Relaxed structures from a DFT study of these cases:
- an O vacancy with added H near the interface of orthorhombic Hf0.5Zr0.5O2(100) on amorphous SiO2
- an O vacancy near the interface of orthorhombic Hf0.5Zr0.5O2(100) on amorphous SiO2

They can include metastable forms and reference structures, such as a clean host or a free molecule. Learned potentials proposed many of the starting structures, and made any amorphous part.

A periodic cell (HHf25O173Si37Zr25, charge +3), relaxed in r2SCAN:
261
Lattice="11.3069 0 0 0.0483 11.343 0 0 0 25.8547" pbc="T T T"
O 6.723 1.049 0.147
O 2.85 5.978 0.176
O 4.924 7.629 0.218
O 9.29 1.874 0.297
O 0.297 6.746 0.331
O 7.24 8.815 0.252
O 2.427 10.889 0.335
O 4.843 4.072 0.416
Zr 2.428 1.817 0.899
Zr 9.093 4.106 0.928
Hf 1.064 4.922 0.856
Hf 3.53 9.257 0.994
Zr 11.276 8.601 1.152
Zr 6.818 10.675 1.25
Zr 4.636 5.813 1.271
Hf 10.469 0.593 1.406
Hf 5.915 2.751 1.355
Hf 8.22 7.389 1.393
O 8.791 10.715 1.741
O 4.248 1.566 1.77
O 10.901 3.69 1.822
O 6.58 6.179 1.861
O 1.838 8.44 1.878
O 7.69 3.317 2.436
O 2.032 3.415 2.413
O 5.326 10.099 2.424
O 0.93 1.089 2.452
O 8.888 5.604 2.592
O 9.907 7.925 2.551
O 6.497 1.022 2.746
O 3.252 5.599 2.696
O 4.15 7.943 2.659
O 11.041 10.225 2.685
O 5.292 3.991 3.026
O 0.712 6.124 2.965
O 7.476 8.659 2.987
O 9.791 1.603 3.114
O 3.001 10.737 3.067
Zr 4.597 0.509 3.603
Zr 0.266 2.849 3.581
Zr 7.046 5.11 3.634
Zr 2.404 7.328 3.586
Zr 9.258 9.697 3.694
Hf 7.959 1.812 4.004
Hf 3.422 4.073 4.002
Hf 10.306 6.3 3.99
Hf 5.629 8.599 3.955
Hf 1.249 10.886 3.979
O 3.482 1.977 4.484
O 10.332 4.233 4.528
O 5.81 6.536 4.484
O 1.245 8.797 4.532
O 8.089 11.098 4.552
O 0.508 1.288 5.059
O 7.305 3.552 5.073
O 2.746 5.818 5.139
O 9.568 8.095 5.057
O 5.053 10.347 5.072
O 1.667 3.563 5.236
O 8.457 5.832 5.228
O 6.171 1.3 5.341
O 3.93 8.094 5.298
O 10.697 10.39 5.302
O 4.678 4.254 5.728
O 0.162 6.524 5.749
O 6.951 8.822 5.707
O 9.17 2.01 5.794
O 2.447 11.077 5.771
Zr 2.296 1.804 6.271
Zr 9.121 4.089 6.272
Zr 4.567 6.345 6.259
Zr 0.064 8.633 6.255
Zr 6.859 10.895 6.274
Hf 10.375 0.632 6.622
Hf 5.872 2.889 6.635
Hf 1.367 5.142 6.634
Hf 8.128 7.428 6.563
Hf 3.645 9.685 6.625
O 6.426 6.248 7.126
O 4.137 1.741 7.228
O 10.953 3.982 7.209
O 1.891 8.602 7.211
O 8.677 10.85 7.225
O 0.826 1.14 7.67
O 7.625 3.456 7.73
O 3.136 5.672 7.713
O 9.871 7.977 7.663
O 5.406 10.255 7.744
O 2.007 3.402 7.94
O 8.802 5.702 7.858
O 4.249 8.007 7.921
O 11.033 10.216 7.899
O 6.539 1.17 7.979
O 5.25 3.977 8.432
O 0.749 6.297 8.376
O 7.498 8.561 8.362
O 3.062 10.819 8.441
O 9.774 1.784 8.493
Zr 4.725 0.675 8.934
Zr 0.197 2.915 8.943
Zr 6.94 5.25 8.881
Zr 2.46 7.452 8.886
Zr 9.208 9.73 8.894
Hf 10.213 6.455 9.186
Hf 1.214 10.83 9.183
Hf 7.924 1.964 9.309
Hf 3.431 4.086 9.311
Hf 5.693 8.724 9.279
O 5.681 6.674 9.706
O 10.389 4.421 9.91
O 1.252 8.792 9.857
O 3.522 1.983 10.008
O 8.284 11.304 10.03
O 0.546 1.209 10.228
O 2.734 5.843 10.263
O 9.641 8.159 10.263
O 7.327 3.719 10.404
O 8.411 5.981 10.389
O 10.704 10.364 10.462
O 5.035 10.488 10.464
O 6.161 1.484 10.571
O 1.62 3.535 10.621
O 3.816 8.27 10.68
O 7.025 9.027 10.918
O 4.675 4.344 11.055
O 0.12 6.705 11.143
O 2.242 10.873 11.163
O 9.091 2.188 11.264
Zr 2.221 1.596 11.533
Zr 9.049 4.306 11.529
Zr 4.461 6.434 11.463
Hf 10.18 0.547 11.65
Zr 0.14 8.768 11.609
Zr 6.797 11.047 11.57
Hf 1.217 5.241 11.819
Hf 8.198 7.56 11.751
Hf 5.956 3.106 12.044
O 6.388 6.428 12.166
Hf 3.677 9.749 12.178
O 10.885 3.983 12.508
O 0.343 1.511 12.708
O 8.568 10.9 12.706
O 2.95 5.909 12.797
O 9.738 8.4 12.826
O 3.603 0.781 12.888
O 8.815 5.881 12.976
O 1.776 8.839 13.046
O 6.256 1.321 13.072
O 5.406 10.427 13.146
O 10.907 10.456 13.099
O 7.452 3.901 13.204
O 4.644 7.834 13.187
O 1.942 3.276 13.263
Si 0.313 2.929 13.473
O 4.54 3.299 13.521
O 7.318 8.359 13.498
Si 6.134 7.314 13.58
Si 9.464 9.829 13.597
Si 4.983 0.585 13.767
O 0.781 5.804 13.792
Si 7.845 5.226 14.146
Si 2.264 6.053 14.32
Si 3.209 3.456 14.386
O 3.319 9.906 14.538
O 6.525 6.106 14.623
Si 2.044 8.879 14.698
O 11.047 2.823 14.918
O 2.964 4.855 15.139
O 2.521 7.408 15.131
O 9.035 9.738 15.119
H 3.987 9.98 15.23
O 4.893 0.738 15.386
O 2.885 2.274 15.439
O 8.737 4.993 15.452
O 0.234 0.398 15.913
O 1.093 9.383 15.877
Si 10.984 1.867 16.229
O 9.502 7.403 16.276
Si 4.145 1.855 16.375
O 4.998 3.239 16.511
O 9.426 1.699 16.587
Si 9.066 8.946 16.554
Si 9.407 5.831 16.689
Si 0.349 10.442 16.887
O 10.798 5.088 17.071
O 7.437 3.201 17.277
O 10.258 9.739 17.319
O 0.49 2.658 17.37
O 7.648 9.059 17.357
Si 5.98 3.688 17.739
O 3.721 1.358 17.848
Si 8.618 2.294 17.861
O 8.568 5.715 18.037
Si 11.047 3.879 18.149
O 6.034 5.26 18.141
O 1.016 10.959 18.276
O 7.987 1.078 18.696
O 9.659 3.22 18.697
Si 7.049 8.934 18.901
O 5.526 2.806 19.005
Si 7.303 5.875 19.002
O 5.438 9.078 19.191
Si 4.272 1.846 19.331
O 0.667 4.342 19.347
O 7.304 7.428 19.392
O 10.115 0.035 19.748
O 1.297 6.899 19.699
O 7.856 10.02 19.783
Si 0.372 10.867 19.797
Si 8.52 0.123 19.89
O 4.774 0.54 20.107
O 0.429 9.304 20.118
O 3.279 2.635 20.352
O 7.463 5.037 20.363
Si 1.183 5.436 20.385
O 3.036 8.795 20.396
Si 1.521 8.234 20.592
Si 4.648 8.794 20.611
O 2.655 5.086 20.911
O 1.077 0.351 20.97
O 5.097 4.291 21.196
O 8.167 0.828 21.283
O 5.107 7.421 21.343
Si 3.574 3.874 21.402
Si 4.734 0.158 21.69
Si 6.605 4.575 21.654
O 0.193 5.508 21.667
O 5.073 9.924 21.694
O 1.113 7.913 22.132
O 7.292 3.224 22.194
O 3.298 0.439 22.324
Si 1.706 0.607 22.442
Si 7.332 1.628 22.385
O 5.837 1.02 22.491
O 6.5 5.742 22.782
Si 0.45 6.6 22.837
Si 5.444 6.973 22.868
O 1.378 2.082 23.049
O 3.364 3.632 22.997
O 1.236 10.909 23.602
O 4.087 6.608 23.666
O 10.39 6.771 23.677
O 6.151 8.172 23.732
O 8.127 1.393 23.783
O 1.586 6.15 23.888
Si 2.47 2.798 24.055
Si 2.816 6.888 24.653
O 3.269 1.692 24.918
O 2.638 8.424 25.148
Si 5.869 8.645 25.229
Si 1.131 11.09 25.193
Si 7.922 1.889 25.272
Si 10.161 6.432 25.254
O 1.838 3.548 25.416
O 10.649 4.768 25.483
O 7.418 3.388 25.645
O 5.195 10.073 25.623
O 0.585 1.208 25.757
O 8.618 5.891 25.821
O 9.66 7.982 25.848
O 11.179 10.265 25.85

A periodic cell (HHf25O173Si37Zr25, charge +3), relaxed in r2SCAN:
261
Lattice="11.3069 0 0 0.0483 11.343 0 0 0 25.8547" pbc="T T T"
O 9.669 7.975 -0.001
O 11.186 10.258 0.005
O 6.729 1.041 0.157
O 2.857 5.972 0.176
O 4.937 7.621 0.212
O 9.296 1.866 0.305
O 0.306 6.74 0.335
O 7.251 8.81 0.255
O 2.434 10.881 0.338
O 4.849 4.063 0.422
Zr 2.435 1.81 0.904
Zr 9.102 4.097 0.927
Hf 1.072 4.916 0.862
Hf 3.536 9.242 0.978
Zr 11.283 8.594 1.159
Zr 4.645 5.809 1.268
Zr 6.826 10.666 1.255
Hf 10.476 0.585 1.413
Hf 5.923 2.743 1.359
Hf 8.227 7.381 1.393
O 8.799 10.708 1.749
O 4.254 1.56 1.78
O 10.909 3.681 1.828
O 6.59 6.168 1.861
O 1.847 8.435 1.881
O 7.699 3.308 2.441
O 2.039 3.407 2.423
O 5.33 10.097 2.429
O 0.934 1.081 2.464
O 8.898 5.593 2.591
O 4.164 7.932 2.644
O 9.912 7.915 2.557
O 3.263 5.591 2.696
O 11.046 10.217 2.697
O 6.506 1.013 2.754
O 5.301 3.98 3.032
O 0.721 6.115 2.969
O 7.483 8.655 2.985
O 9.798 1.593 3.123
O 3.006 10.736 3.087
Zr 4.603 0.502 3.608
Zr 0.27 2.841 3.588
Zr 7.06 5.094 3.632
Zr 2.422 7.322 3.584
Zr 9.263 9.688 3.7
Hf 5.635 8.598 3.948
Hf 7.965 1.8 4.01
Hf 3.428 4.065 4.003
Hf 10.313 6.287 3.989
Hf 1.251 10.884 3.988
O 3.486 1.97 4.496
O 10.335 4.221 4.535
O 5.819 6.528 4.475
O 1.255 8.789 4.534
O 8.098 11.086 4.562
O 0.511 1.285 5.079
O 7.314 3.539 5.078
O 2.755 5.808 5.141
O 9.58 8.085 5.064
O 5.061 10.338 5.075
O 1.672 3.559 5.242
O 8.464 5.824 5.229
O 3.93 8.088 5.271
O 10.708 10.381 5.323
O 6.18 1.285 5.351
O 4.69 4.241 5.728
O 0.169 6.513 5.748
O 6.96 8.806 5.704
O 9.178 1.996 5.803
O 2.442 11.069 5.785
Zr 4.601 6.336 6.227
Zr 0.081 8.615 6.247
Zr 2.308 1.804 6.273
Zr 9.119 4.081 6.279
Zr 6.865 10.879 6.282
Hf 10.373 0.625 6.638
Hf 5.876 2.872 6.645
Hf 1.371 5.137 6.639
Hf 8.144 7.418 6.571
Hf 3.641 9.672 6.617
O 6.443 6.222 7.123
O 4.14 1.728 7.231
O 10.951 3.995 7.219
O 1.913 8.538 7.217
O 8.695 10.833 7.234
O 0.834 1.14 7.697
O 7.628 3.441 7.738
O 3.164 5.654 7.708
O 9.898 7.963 7.677
O 5.397 10.244 7.733
O 1.999 3.404 7.945
O 8.8 5.687 7.862
O 4.312 7.974 7.86
O 6.546 1.15 7.996
O 11.062 10.193 7.951
O 7.506 8.563 8.347
O 5.254 3.95 8.44
O 0.764 6.302 8.392
O 3.052 10.794 8.442
O 9.774 1.787 8.497
Zr 2.596 7.355 8.847
Zr 4.731 0.649 8.948
Zr 6.935 5.224 8.892
Zr 9.181 9.733 8.927
Zr 0.19 2.933 8.962
H 0.476 8.618 9.109
Hf 10.208 6.408 9.194
Hf 1.22 10.951 9.195
Hf 7.924 1.958 9.335
Hf 3.439 4.023 9.338
Hf 5.701 8.722 9.277
O 5.678 6.663 9.698
O 1.188 8.761 9.753
O 10.377 4.403 9.927
O 3.481 1.943 9.981
O 8.307 11.308 10.046
O 0.505 1.247 10.26
O 2.736 5.791 10.256
O 9.649 8.138 10.256
O 7.323 3.701 10.426
O 8.406 5.961 10.396
O 5.057 10.453 10.425
O 10.739 10.347 10.502
O 6.145 1.468 10.591
O 1.624 3.524 10.649
O 3.742 8.215 10.599
O 7.057 9.025 10.885
O 4.672 4.307 11.06
O 0.117 6.698 11.144
O 2.22 10.866 11.161
O 9.09 2.177 11.292
Zr 4.451 6.407 11.451
Zr 2.225 1.602 11.578
Zr 9.031 4.292 11.563
Zr 6.766 11.051 11.594
Hf 10.181 0.538 11.68
Hf 8.178 7.546 11.74
Zr 0.079 8.741 11.717
Hf 1.218 5.243 11.853
Hf 5.933 3.083 12.123
O 6.382 6.418 12.159
Hf 3.623 9.715 12.235
O 10.884 3.987 12.53
O 0.348 1.507 12.741
O 8.552 10.902 12.717
O 2.96 5.898 12.801
O 3.655 0.926 12.86
O 9.696 8.398 12.85
O 8.803 5.884 12.988
O 1.692 8.683 12.973
O 6.233 1.299 13.12
O 4.636 7.839 13.114
O 5.395 10.423 13.1
O 10.879 10.437 13.146
O 7.452 3.903 13.23
O 1.941 3.303 13.29
Si 0.317 2.934 13.5
O 7.293 8.374 13.468
O 4.559 3.416 13.575
Si 6.114 7.324 13.564
Si 9.418 9.834 13.631
Si 4.946 0.529 13.816
O 0.791 5.857 13.799
Si 7.831 5.24 14.165
O 3.225 10.051 14.223
Si 2.277 6.123 14.327
Si 3.209 3.515 14.425
O 6.51 6.13 14.619
Si 2.12 8.977 14.631
O 11.034 2.836 14.938
O 2.607 7.494 15.073
O 8.991 9.731 15.146
O 2.934 4.912 15.169
O 4.896 0.774 15.412
O 2.886 2.318 15.457
O 8.716 5.005 15.473
O 1.165 9.417 15.847
O 0.235 0.408 15.909
Si 10.979 1.866 16.242
O 9.513 7.398 16.284
Si 4.139 1.869 16.392
O 4.989 3.259 16.546
O 9.42 1.701 16.599
Si 9.091 8.941 16.582
Si 9.407 5.831 16.707
Si 0.403 10.441 16.865
O 10.793 5.076 17.08
O 7.435 3.204 17.302
O 10.314 9.723 17.297
O 0.487 2.651 17.385
O 7.691 9.053 17.407
Si 5.979 3.692 17.768
O 3.705 1.383 17.867
Si 8.616 2.291 17.876
O 8.576 5.725 18.06
Si 11.046 3.872 18.162
O 6.042 5.263 18.177
O 1.043 10.964 18.269
O 7.99 1.069 18.709
O 9.659 3.215 18.715
Si 7.07 8.931 18.938
O 5.532 2.803 19.034
Si 7.314 5.876 19.031
O 5.459 9.075 19.212
Si 4.27 1.845 19.345
O 0.671 4.336 19.355
O 7.321 7.425 19.438
O 10.133 0.034 19.739
O 1.303 6.893 19.702
O 7.871 10.02 19.824
Si 0.392 10.867 19.783
Si 8.539 0.122 19.901
O 4.765 0.532 20.114
O 0.443 9.304 20.11
O 3.285 2.633 20.378
O 7.48 5.026 20.386
Si 1.189 5.432 20.389
O 3.045 8.786 20.404
Si 1.528 8.231 20.59
Si 4.656 8.788 20.618
O 2.66 5.085 20.925
O 1.093 0.344 20.97
O 5.105 4.294 21.218
O 8.202 0.843 21.293
Si 3.582 3.876 21.416
O 5.113 7.412 21.35
Si 4.739 0.149 21.694
Si 6.616 4.569 21.673
O 0.195 5.505 21.67
O 5.073 9.915 21.708
O 1.114 7.913 22.131
O 7.296 3.219 22.223
O 3.308 0.435 22.343
Si 1.714 0.601 22.442
Si 7.345 1.621 22.391
O 5.854 1.006 22.488
O 6.515 5.739 22.799
Si 0.455 6.6 22.835
Si 5.455 6.966 22.871
O 3.369 3.635 23.013
O 1.386 2.074 23.057
O 1.239 10.905 23.606
O 4.098 6.6 23.671
O 10.397 6.768 23.681
O 6.162 8.17 23.731
O 8.135 1.376 23.793
O 1.59 6.146 23.887
Si 2.476 2.792 24.061
Si 2.823 6.877 24.649
O 3.277 1.688 24.928
O 2.645 8.414 25.146
Si 5.882 8.64 25.227
Si 1.137 11.084 25.196
Si 7.929 1.879 25.278
Si 10.17 6.426 25.256
O 1.843 3.539 25.426
O 10.658 4.761 25.488
O 5.205 10.066 25.626
O 7.425 3.379 25.651
O 0.591 1.2 25.766
O 8.627 5.884 25.822

A periodic cell (Hf25O173Si37Zr25, charge +2), relaxed in HSE06:
260
Lattice="11.3069 0 0 0.0483 11.343 0 0 0 25.8547" pbc="T T T"
O 9.676 7.958 0.023
O 11.208 10.227 0.027
O 6.748 1.029 0.181
O 2.871 5.957 0.181
O 4.947 7.614 0.248
O 9.307 1.863 0.304
O 0.318 6.737 0.347
O 7.257 8.812 0.272
O 4.885 4.087 0.432
O 2.443 10.882 0.354
Zr 2.42 1.791 0.924
Hf 1.079 4.912 0.897
Zr 9.105 4.093 0.954
Hf 3.545 9.25 1.032
Zr 11.284 8.572 1.188
Zr 4.646 5.802 1.298
Zr 6.828 10.657 1.284
Hf 10.47 0.569 1.426
Hf 5.921 2.744 1.375
Hf 8.223 7.371 1.414
O 4.24 1.577 1.79
O 8.791 10.713 1.766
O 10.901 3.698 1.856
O 6.582 6.177 1.893
O 1.843 8.44 1.903
O 2.021 3.39 2.43
O 5.323 10.085 2.435
O 0.925 1.074 2.463
O 7.692 3.307 2.451
O 8.882 5.591 2.61
O 9.904 7.912 2.57
O 3.239 5.58 2.694
O 4.144 7.924 2.681
O 11.032 10.206 2.705
O 6.485 1.007 2.763
O 5.298 4.003 3.029
O 0.715 6.135 2.975
O 7.482 8.67 2.986
O 9.799 1.601 3.118
O 3.005 10.742 3.07
Zr 4.591 0.492 3.615
Zr 0.26 2.826 3.601
Zr 2.406 7.308 3.607
Zr 7.049 5.095 3.655
Zr 9.259 9.677 3.717
Hf 7.961 1.792 4.024
Hf 3.425 4.057 4.015
Hf 10.306 6.282 4.013
Hf 5.635 8.582 3.973
Hf 1.251 10.865 3.998
O 3.506 1.969 4.499
O 10.353 4.224 4.549
O 5.831 6.526 4.501
O 1.267 8.784 4.553
O 8.112 11.085 4.564
O 0.517 1.27 5.062
O 7.313 3.538 5.078
O 2.754 5.802 5.139
O 9.575 8.08 5.065
O 5.06 10.335 5.067
O 1.678 3.539 5.241
O 8.471 5.809 5.239
O 3.949 8.069 5.31
O 10.714 10.365 5.316
O 6.2 1.276 5.359
O 4.691 4.251 5.725
O 0.177 6.525 5.749
O 6.969 8.82 5.696
O 9.187 2.007 5.79
O 2.461 11.076 5.764
Zr 2.3 1.785 6.283
Zr 9.121 4.068 6.288
Zr 4.572 6.322 6.275
Zr 0.067 8.614 6.275
Zr 6.862 10.871 6.287
Hf 10.372 0.615 6.64
Hf 5.867 2.867 6.65
Hf 1.367 5.126 6.646
Hf 8.125 7.412 6.579
Hf 3.639 9.667 6.632
O 6.424 6.244 7.137
O 4.133 1.738 7.222
O 10.945 3.986 7.22
O 1.885 8.597 7.226
O 8.675 10.846 7.232
O 0.826 1.132 7.667
O 7.626 3.437 7.73
O 3.135 5.663 7.704
O 9.875 7.962 7.66
O 5.398 10.24 7.712
O 1.99 3.394 7.935
O 8.788 5.686 7.857
O 4.242 7.987 7.918
O 11.025 10.208 7.913
O 6.521 1.159 7.996
O 7.506 8.573 8.34
O 5.256 3.976 8.42
O 0.755 6.293 8.37
O 3.058 10.812 8.428
O 9.774 1.78 8.483
Zr 4.72 0.647 8.944
Zr 0.194 2.891 8.949
Zr 6.944 5.218 8.89
Zr 2.468 7.435 8.899
Zr 9.204 9.718 8.906
Hf 10.215 6.421 9.186
Hf 1.218 10.809 9.207
Hf 7.923 1.938 9.331
Hf 3.433 4.051 9.313
Hf 5.692 8.708 9.274
O 5.718 6.648 9.706
O 10.378 4.383 9.902
O 1.273 8.784 9.873
O 3.513 1.968 9.966
O 8.296 11.293 10.026
O 0.533 1.192 10.225
O 2.738 5.814 10.248
O 9.623 8.133 10.239
O 7.329 3.695 10.415
O 8.419 5.945 10.387
O 5.081 10.461 10.379
O 10.709 10.338 10.468
O 6.16 1.461 10.591
O 1.622 3.518 10.615
O 3.827 8.203 10.63
O 7.036 9.018 10.898
O 4.671 4.309 11.04
O 0.097 6.664 11.102
O 2.291 10.905 11.168
O 9.108 2.175 11.262
Zr 4.47 6.397 11.442
Zr 2.242 1.599 11.537
Zr 9.047 4.282 11.529
Zr 0.104 8.709 11.6
Zr 6.769 11.037 11.574
Hf 10.2 0.532 11.652
Hf 8.175 7.54 11.733
Hf 1.227 5.234 11.824
Hf 5.935 3.081 12.109
O 6.388 6.395 12.164
Hf 3.609 9.669 12.21
O 10.89 3.983 12.508
O 0.373 1.52 12.703
O 8.553 10.898 12.69
O 2.956 5.913 12.774
O 9.7 8.401 12.803
O 3.65 1.044 12.874
O 1.674 8.692 12.949
O 8.816 5.868 12.964
O 5.346 10.453 13.049
O 6.233 1.299 13.111
O 4.644 7.801 13.137
O 10.884 10.449 13.098
O 7.474 3.889 13.209
O 1.95 3.331 13.267
Si 0.336 2.937 13.469
O 7.292 8.355 13.468
O 4.587 3.476 13.575
Si 6.124 7.298 13.564
Si 9.439 9.826 13.581
Si 4.923 0.555 13.785
O 0.79 5.858 13.763
Si 7.85 5.227 14.137
O 3.212 10.053 14.193
Si 2.268 6.14 14.293
Si 3.222 3.548 14.395
O 6.535 6.107 14.616
Si 2.096 8.993 14.596
O 11.051 2.829 14.906
O 2.931 4.94 15.144
O 2.566 7.509 15.054
O 9.018 9.723 15.105
O 4.882 0.78 15.389
O 2.9 2.361 15.44
O 8.734 5.011 15.454
O 1.166 9.445 15.833
O 0.241 0.431 15.925
Si 10.986 1.892 16.226
O 9.497 7.409 16.296
Si 4.143 1.884 16.365
O 5.009 3.258 16.536
Si 9.09 8.96 16.549
O 9.428 1.734 16.59
Si 9.398 5.84 16.696
Si 0.403 10.453 16.857
O 10.787 5.105 17.09
O 7.438 3.204 17.32
O 10.31 9.738 17.274
O 0.487 2.688 17.366
O 7.692 9.088 17.385
O 3.703 1.403 17.844
Si 5.978 3.692 17.764
Si 8.63 2.302 17.876
O 8.559 5.713 18.043
Si 11.045 3.894 18.157
O 6.032 5.263 18.172
O 1.029 10.966 18.274
O 8.024 1.077 18.715
O 9.669 3.226 18.714
Si 7.071 8.945 18.912
O 5.519 2.812 19.03
Si 7.304 5.883 19.014
O 5.462 9.077 19.21
Si 4.255 1.857 19.326
O 0.661 4.346 19.362
O 7.323 7.436 19.395
O 1.313 6.885 19.713
O 10.134 0.01 19.771
O 7.862 10.029 19.811
Si 0.395 10.857 19.791
Si 8.544 0.122 19.91
O 4.736 0.54 20.098
O 0.462 9.293 20.096
O 3.279 2.639 20.368
O 7.453 5.055 20.383
Si 1.189 5.428 20.402
O 3.056 8.765 20.415
Si 1.535 8.223 20.595
Si 4.666 8.793 20.621
O 2.659 5.074 20.928
O 1.085 0.322 20.991
O 8.199 0.839 21.301
O 5.097 4.279 21.252
Si 3.571 3.862 21.427
O 5.136 7.434 21.37
Si 4.727 0.167 21.678
Si 6.61 4.579 21.676
O 0.206 5.508 21.688
O 5.07 9.936 21.695
O 1.095 7.92 22.129
O 7.309 3.229 22.203
O 3.302 0.444 22.34
Si 7.342 1.633 22.389
Si 1.708 0.586 22.462
O 5.845 1.03 22.456
O 6.514 5.746 22.802
Si 0.46 6.606 22.852
Si 5.463 6.979 22.891
O 3.332 3.613 23.015
O 1.365 2.052 23.079
O 1.253 10.886 23.626
O 4.108 6.613 23.685
O 10.406 6.753 23.704
O 8.109 1.389 23.799
O 6.165 8.174 23.761
O 1.609 6.178 23.891
Si 2.453 2.776 24.083
Si 2.84 6.887 24.677
O 3.26 1.681 24.945
O 2.671 8.416 25.18
Si 1.146 11.064 25.217
Si 7.933 1.875 25.296
Si 10.18 6.415 25.283
Si 5.882 8.636 25.261
O 1.831 3.523 25.45
O 10.662 4.76 25.521
O 7.436 3.371 25.673
O 5.212 10.06 25.659
O 0.588 1.175 25.776
O 8.637 5.871 25.85
